Computed values

DFT (PBE) run on Co2Cu [P-3m1] finished: magnetic moment = 1.08 μB per atom
rev-vdW-DF2 run on GeMo₂SnTe₆ [R3], (0001) biaxial strain, ε = -1.5% finished: magnetic moment = 0.41 μB per atom